Calculations on the gas-phase reaction SiH2Cl2 → SiHCl2 + H with PBE0-D3(BJ) yield a reactant Si-H distance to the leaving group of 1.474 angstrom, a total Mayer-Wiberg bond order to the leaving ligand of 0.90, an inverse compliance constant of the breaking bond of 296 N/m, a net Bader charge on the leaving group in the reactant of -0.65 e and a vertical bond dissociation energy, electronic energy only of 380 kJ mol⁻¹.